Formula; Symmetry; Theory; CBM effective mass [m₀]
cubic Ba2CoPaO6; Fm-3m; r2SCAN+U; 5.80
trigonal CsRbSn2Bi2; P3m1; r2SCAN+rVV10; 0.22
Na3NbBr7; Cm; r2SCAN+rVV10; 8.20
monoclinic Ta2TeO8; C2/m; r2SCAN; 0.85
trigonal NaPdInF6; P-31c; r2SCAN; 34.00
monoclinic C8H6CrO3; P21/c; r2SCAN+rVV10; 12.00
monoclinic C4H10Cu2I2N2; C2/c; r2SCAN+rVV10; 0.76
monoclinic NaCaTaS4; P21/m; r2SCAN+rVV10; 1.20
monoclinic Tl3LaTb2Se6; C2/m; r2SCAN+rVV10; 0.91
monoclinic C4H12GaNO; P21/c; r2SCAN+rVV10; 0.77
triclinic PrMnGeO5; P-1; r2SCAN+U; 2.60
monoclinic Ca4VF10; C2/m; r2SCAN+U; 6.30
rhombohedral Rb2CdU3S8; R3m; r2SCAN+rVV10; 2.70
monoclinic Mn(H2PO4)2·2H2O; P21/c; r2SCAN+U+rVV10; 0.50
monoclinic RbKCdBr4; P21/m; r2SCAN+rVV10; 0.44
hexagonal Pr3(BO3)2Cl3; P63/m; r2SCAN; 5.10